DFT results

Task: estimate the LDA result for the noncentrosymmetric orthorhombic Pca2₁ polymorph of ZrO₂ ((101) film, -1% biaxial strain, homogeneous switching via the tetragonal phase) (remark: not checked against measurements).
Answer: polarisation switching barrier 42.8 meV per formula unit and c-axis spontaneous polarization, half the polarization change on switching 58.8 μC/cm2

Q: What does rev-vdW-DF2 give for interstitial C in the subsurface region of the N-terminated ε-TaN (101̄1) surface (C in its lowest-energy position at 2.15–4.3 Å depth, 1.2 atoms nm⁻²) (remark: metastable, as a structure with a displaced host atom lies lower)?
A: The ν_min(C) (lowest of 3 modes, fixed host) is 731 cm⁻¹, the vibrational wavenumber of C in the frozen host (intermediate mode of three) is 742 cm⁻¹ and the C vibrational frequency (highest of three modes, frozen lattice) is 779 cm⁻¹.

Task: estimate the PBEsol result for the band of the bend of CH bonded to two C and Hf (mixed with the C-C stretch of CH bonded to two C and Hf; the highest in wavenumber of 6 such; 4 modes per cell) at the reacting site after the step O-H* + HfCp2Me2 → O-Hf(C5H5)2Me* + CH4 on hydroxylated (101) face of α-cristobalite SiO₂ with 4.9 OH nm⁻² present as single silanols (simulation cell of 1.6 nm²) (remark: not checked against measurements; the product may have lower forms).
Answer: out-of-plane IR intensity per cell 3.4 km/mol

Q: What does r²SCAN+rVV10 give for a C atom (bonded to 2 H, N and C; C-N 1.46 Å, C-C 1.53 Å; one of 2 alike) of intact adsorbed Hf(NEtMe)4 on bare Si(100), with buckled dimers (p(2×2)) (coverage 0.42 per nm²)?
A: The shortest C–H bond length is 1.09 angstrom, the longest C–H bond length is 1.10 angstrom and the vertical offset Δz from the highest non-H atom of the pre-adsorption surface is 3.5 angstrom.

Task: estimate the RPBE result for an ordered alloy with Mn substituting for 1 of 16 Mo atoms in Mo [Im3̄m] (neutral Mo₁₅Mn supercell, space group Pm-3m, uniaxial tension along [100], transverse stresses relaxed) (remark: not checked against measurements; earlier instabilities weren't tested).
Answer: ideal strength in tension (first peak of the true stress vs. strain curve) 24.3 GPa, nominal tensile strain at the stress maximum 12.5 % and solute-induced relative change in the host's ideal strength in tension -11.5 %

Task: estimate the RPBE//rev-vdW-DF2 result for the reaction Ni(CH2CHCH2)(Cp)* → Ni(CH2CHCH)(Cp)* + H* on Ni-terminated δ-Ni2Si(100) (axes b < a < c) precovered with 5.7 CH3 per nm² (1.05 nm² cell) (remark: the layer rearranges into a higher form than its reference, and a lower one may exist).
Answer: energy of the activated complex relative to the reactant in the gas phase 2.39 eV

Task: estimate the B3LYP-D4/C-PCM result for the aqueous cleavage of the Ge-Ge bond of Ge(OGeH3)(GeH3)2-GeH3 (a cluster model of germanium under its native oxide) by HF2⁻ (3 further explicit waters, etchant at 1 mol/L, direct path with no adduct) (remark: this method missed its lab check; ωB97M-V's barriers for Ge and SiGe are far above those from measured etch rates).
Answer: Gibbs free energy rise ΔG (25 °C, between the two barrier-defining points of ωB97M-V) 128.6 kJ mol⁻¹

Q: What does r2SCAN give for N at the O position adjacent to Mg at the Hf position (N_O–Mg_Hf) in Hf1 O4 Zr1 [Pc] (polar orthorhombic phase, Hf and Zr in alternate (001) planes, charge +3, at a 3-fold site of O, C1 symmetry, local vibrational mode: the highest of 3)?
A: The proportion of the vibrational mode's kinetic energy localised on the nitrogen of the defect is 0.55, the fraction of the mode's kinetic energy on one O atom 1.26 Å from the defect N atom is 0.24 and the fraction of the mode's kinetic energy on one O atom 1.27 Å from the defect N atom is 0.20.

Q: What does PBEsol on rescaled r²SCAN geometries give for a freestanding 0.56 nm (100) film of Pd1 Si1 [Pnma] (8 atomic planes, both surfaces ending in Si 0.97 Å above the adjacent Pd plane as cut) (remark: this method missed its lab check on elements' work functions)?
A: The work function is 5.01 eV.

Q: What does r2SCAN give for an O atom (bonded to 3 In and 1 Zn; 2.75 Å from the defect) at an O vacancy with one H 2.8 Å away (charge -1; as H on metal; the missing O was bonded to 3 In; the metals nearest to the vacant site are In at 1.5 Å, In at 1.9 Å, In at 2.3 Å, In at 2.8 Å and In at 3.4 Å) in amorphous In-Zn oxide (In:Zn = 5:1) (remark: such values missed their lab check; a learned potential made the glass; metals trap two of the electrons, and in HSE06 such forms are almost never as stable as charge +1)?
A: The ¹⁷O C_Q is 2.49 MHz and the electric-field-gradient (EFG) asymmetry η is 0.66.

Task: estimate the r2SCAN result for Ru substituting for Si at the (114)[1-10] symmetric tilt grain boundary in C11b MoSi2 (one solute atom per 0.81 nm²) (remark: not checked against measurements; may not be fully relaxed; the host has moments that may be an artifact; the fracture surfaces are metastable).
Answer: Rice-Wang change in cleavage work per impurity atom (negative when embrittling), impurity left in place on cleavage 1.91 eV, W_sep(segregated) − W_sep(clean), as-cleaved solute position 0.38 J m⁻² and energy to transfer the solute from a substitutional site in bulk MoSi₂ to the free-surface site where cleavage leaves it -2.15 eV

Task: estimate the r²SCAN+rVV10 result for the reaction NH2(surface) + HBr(g) → Br(surface) + NH3(g) on AlN(10-10), with one NH2 on each top Al and one H on each top N, after replacing 4.3 NH2 per nm² by Br (0.93 nm² cell) (remark: not checked against measurements).
Answer: average ΔE of reaction over the coverage range from zero to the present coverage -0.86 eV and mean differential reaction energy over the coverage step from 2.2 per nm² to this coverage -0.78 eV

Task: estimate the DD-r²SCAN result for Ta at the Hf position adjacent to N at the O position (Ta_Hf–N_O) in baddeleyite-type HfO₂ (oxygen site having 3 hafnium neighbours, mean distance 2.08 Å, excess of spin-up over spin-down worth 1 μB at charge +3 and 0 μB at charge +2, charge +3 relaxed to a metastable form) (remark: one charge is never the lowest (negative U); the pair isn't bound at some charges; such values missed their lab check).
Answer: emission linewidth at 0 K for electron capture by the +3 charge state 0.58 eV

Task: estimate the r²SCAN+rVV10 result for P42/nmc tetragonal HfO₂ containing 6.25% magnesium and 6.25% tungsten on the metal sites (zero external stress, random alloy modelled by one Hf₂₈Mg₂W₂O₆₄ SQS) (remark: not checked against measurements; the tetragonal cell is distorted, and is tetragonal only on average).
Answer: pseudocubic short-axis length 5.039 angstrom, intermediate pseudocubic lattice parameter 5.048 angstrom and length of the longest pseudocubic cell edge 5.226 angstrom

Task: estimate the DD-PBE0 on HSE06 geometries result for La at the Al position adjacent to Ge at the Al position (La_Al–Ge_Al) in α-Al₂O₃ [R3̄c] (charge +2, spin 1/2, about C1 symmetry, nucleus: Al with 6 O at 1.78 to 2.03 Å, 1.99 Å from the atom with the most spin).
Answer: ²⁷Al quadrupolar coupling constant -5.71 MHz and Voronoi atomic spin population ρ -0.008 electrons

Task: estimate the RPBE//r²SCAN+rVV10 result for the etch step (*N)Si(OH)3 + H2O(g) → *NH + Si(OH)4(g) (H2O breaking the last Si-N back bond, with a neighbouring group of the surface as the proton's relay; once the site has reacted with 2 H2O) on amorphous Si₃N₄ with NH₂ and NH surface densities of 4.3 and 4.3 nm⁻² (initial coordination shell of the reacting Si: 3 O at 1.63, 1.64 and 1.64 Å plus 1 N at 1.71 Å, scissile bond 1.71 Å, supercell area 1.16 nm²) (remark: not checked against measurements; its edge-sharing tetrahedra may be unusually reactive; one patch of a glass that a learned potential made; one site of one small amorphous model; the surface is metastable, as it has a lower form).
Answer: ΔE (separated reactants → separated products) 0.17 eV and relative energy of the adsorbed product state (separated reactants = 0) -0.22 eV

Q: What does r2SCAN give for a Zn atom (bonded to 4 O; 3.32 Å from the defect) at an O vacancy (charge +2; the missing O was bonded to 4 In; nearest metals In at 2.2 Å, In at 2.3 Å, In at 2.4 Å, In at 2.8 Å and Zn at 3.2 Å) in amorphous In-Zn-O with In:Zn = 1:1 (remark: not checked against measurements; a learned potential made the glass; without the cell's charged background, about 0.2 eV higher per unit of positive charge; with the core hole its sign may differ)?
A: The Zn 1s binding energy shift in the initial-state approximation, relative to the Zn mean in the pristine film is 0.53 eV and the initial-state chemical shift of the Zn 1s XPS binding energy from the same atom's defect-free value is 0.20 eV.

Task: estimate the r²SCAN with HSE06 band edges result for Cd at the Be position (Cd_Be) in bromellite (BeO) (remark: a charge may not be stable).
Answer: E_ZPL (hole capture, initial charge -1) 8.10 eV, relaxation energy E_rel (hole capture, initial charge -1) 1.28 eV, mean phonon energy Eph for capture of a hole by the -1 charge state 95 meV, lower bound on the Huang–Rhys factor S for hole capture in charge state -1 13.5, classical activation energy for non-radiative capture of a hole by the defect with charge -1 9.04 eV and emission FWHM at room temperature for hole capture in charge state -1 0.84 eV

Task: estimate the HSE06 ΔSCF on r²SCAN+rVV10 geometries result for a surface O atom (bonded to 2 Ga, and to B of the adsorbate; 0.9 Å above the adsorbate-free surface's top heavy atom) beside reacted B2H6 (split into B2H5 (on O) and H (on Ga)) on bare β-Ga₂O₃ (010) surface (0.73 nm⁻² coverage) (remark: its lab check passed, but had no case like this; the surface is metastable, as it has a lower form; other products may be lower).
Answer: binding energy Eb of the oxygen 1s level with respect to the vacuum level of the surface without adsorbates (calibrated to one measured line) 537.87 eV and XPS chemical shift of O 1s from the substrate component 1.58 eV

Q: What does ωB97X-D3(BJ) give for the reactant complex of the gas-phase abstraction Ta(CH3)3Cl2 + OH → Ta(CH2)(CH3)2Cl2 + H2O (doublet)?
A: The entropy minus the summed entropies of the isolated reactants, all at 1 bar and 298 K is -124.9 J/(mol K), the internuclear distance R(Ta–O) of the additional bond between the two reactant fragments is 1.86 angstrom, the Mayer bond order (MBO) of the additional Ta–O bond linking the reactants is 1.21, the sum of Hirshfeld charges on the atoms of the first reactant is 0.10 e and the spin density summed over the first reactant's atoms is 0.98.

Q: What does RPBE//r²SCAN+rVV10 give for the reaction H(surface) + HCl(g) → Cl(surface) + H2(g) on Ge(111) with top-site H termination (one H per top Ge atom) and 7.2 Cl per nm² substituted for H (cell area 1.25 nm²) (remark: r2SCAN+rVV10 missed its lab check on metals)?
A: The average ΔE of reaction over the coverage range from zero to the present coverage is -0.39 eV and the mean differential reaction energy over the coverage step from 4.8 per nm² to this coverage is -0.26 eV.

Q: What does RPBE on r²SCAN geometries give for the recoil ejection of H from the surface of H-modified monolayer MoS₂ (1.4 H/nm²) (outermost H atom with 1 H-S bond to the surface, recoil along the outward surface normal, 1.40 nm² cell, 0 K) (remark: not checked against measurements)?
A: The ΔE for removal of neutral H to infinity (all atoms frozen) is 1.04 eV.

Task: estimate the HSE06 on r²SCAN geometries result for a Zn atom (bonded to 4 O; 3.82 Å from the defect) at an O vacancy holding two H (charge 0; as two H on metals; the missing O was bonded to 1 Ga and 3 Zn; nearest metals Ga at 1.8 Å, Zn at 2.0 Å, Zn at 2.7 Å, Zn at 2.8 Å and Zn at 3.1 Å) in amorphous Ga-Zn oxide (Ga:Zn = 1:5) (remark: such values missed their lab check; a learned potential made the glass).
Answer: ⁶⁷Zn C_Q 25.2 MHz

Task: estimate the r²SCAN with semicore states result for an O atom (bonded to 1 Ga and 2 Zn at 1.81 to 1.93 Å) in amorphous Ga-Zn-O with Ga:Zn = 1:2 (melt-quench model no. 6, without defects) (remark: such values missed their lab check; a learned potential made the glass; the sign means little, as η is near 1).
Answer: ¹⁷O C_Q 4.20 MHz

Q: What does optB88-vdW//rev-vdW-DF2 give for the reaction 1/2 [Cu(iPr-amd)]2(g) + 1/2 N2O(g) → Cu(s) + CH3CH(CH3)NC(CH3)NC(CH3)CH3(g) + 1/2 N2(g) + 1/2 H2O(g) (iPr-amd: N,N'-diisopropylacetamidinate) (remark: this method missed its lab check, putting depositions too far uphill)?
A: The electronic energy change of the reaction, ΔE is -0.82 eV, the Gibbs free energy of reaction at 200 °C and 1 bar partial pressure of each gas is -1.85 eV, the Gibbs free energy of reaction at 300 °C and 1 bar partial pressure of each gas is -2.05 eV and the Gibbs free energy of reaction at 400 °C and 1 bar partial pressure of each gas is -2.24 eV.

Q: What does r²SCAN+rVV10 give for the short-circuited Ru/wz-Al₀.₆₇Sc₀.₃₃N/Ru heterostructure with all layers (0001)-oriented (8 cation planes thick, ordered alloy with zigzag chains of the rarer cation, hcp Ru strained to fit the film, abrupt single-domain model, with 1/3 N added for each outermost cation at its top interface, polarized away from the top interface, planes counted from the interface that the polarization points away from) (remark: not checked against measurements)?
A: The cation–anion polar displacement along the film normal in cation plane 7 is 0.49 angstrom and the cation–anion polar displacement along the film normal in cation plane 8 is 0.53 angstrom.

Task: estimate the RPBE on r²SCAN+rVV10 geometries result for single Pb atom on freestanding GaSe monolayer with one Se vacancy in the top Se layer (remark: the same calculation in r2SCAN+rVV10 missed its lab check; may not be converged).
Answer: E_bind at the most favourable binding site, free-atom reference, positive when bound 1.71 eV, transition-state energy for penetration relative to the free atom 0.51 eV, energy of the most strongly bound site measured from the adatom state on the pristine sheet -1.34 eV and energy relative to an adatom on the pristine sheet at the transition state for passing through 0.88 eV

Q: What does r2SCAN give for wurtzite GaN with Be on 25% of the cation sites and Zr on 25% of the cation sites (stress-free, one quasi-random Ga24Be12Zr12N48 cell) (remark: not checked against measurements)?
A: The static k value perpendicular to the c-axis at fixed strain is 13.08 and the static dielectric constant along c at fixed strain is 19.51.

Task: estimate the r²SCAN+rVV10//rev-vdW-DF2 result for cleavage of oxygen from surface-bound MoOBr, with MoBr and O both staying adsorbed, on Mo₅Si₃(110) terminated by silicon (remark: the same calculation in rev-vdW-DF2 missed its lab check; the saddle has no imaginary mode on a rigid slab).
Answer: Ea from the adsorbed reactant 0.39 eV

Q: What does r2SCAN give for amorphous W₂C with one W atom replaced by Zn (averaged over sites) (remark: a learned potential made the glass)?
A: The Zn Bader charge is 0.29 e, the Bader atomic volume of Zn is 11.6 Å3, the on-site magnetic moment of Zn is 0 μB and the dNN of Zn is 2.23 angstrom.

Task: estimate the rev-vdW-DF2//r²SCAN+rVV10 result for the reaction Zr* + F* + SiBr4(g) → ZrBr* + SiFBr3(g) at the added Zr atom (originally bonded to 6 F) on β-ZrF₄(100) + 1 ZrF₄ unit (cell area 1.54 nm²) (remark: not checked against measurements).
Answer: energy of reaction for ligand uptake -0.17 eV

Task: estimate the HSE06 result for a regular Ge-Ge bond with added H near the interface of GeO2 on Ge(001) (1.1 Å into the Ge from interface 1) (remark: one site in one model; the passivant doesn't stay bonded at the defect; the defect moves or rebonds away from this site).
Answer: total spin magnetic moment (q = -1) 0.00 μB, H–O bond length, the shortest bond of the H atom, in charge state -1 0.970 angstrom and intrinsic atomic orbital charge, H atom, q = -1 0.37 e